Computed values

When Ga_Hf defect near the interface between amorphous HfO2 and the amorphous In3GaZn2O8 beneath it (5.8 Å into the amorphous HfO2 from interface 2, at a site bonded to 6 O) is calculated with DFT (r2SCAN) (remark: one site in one model; shallow levels aren't counted), the thermodynamically stable charge state with EF at the valence band maximum of amorphous In3GaZn2O8 is 1 e and the stable charge state with the Fermi level at the conduction band minimum of a-In3GaZn2O8 is -1 e.
We ran TASK on C on O's site near the interface of amorphous Al2O3 on amorphous In3GaZn2O8 (2.3 Å into the amorphous In3GaZn2O8 from interface 1) (remark: one site in one model; shallow levels aren't counted; a nearby site is lower; a lower state of another sort isn't counted; includes a wider rearrangement of the stack) and found that its thermodynamically stable charge state with EF at the valence band maximum of amorphous In3GaZn2O8 is 6 e and its stable charge state with the Fermi level at the conduction band minimum of a-In3GaZn2O8 is 4 e.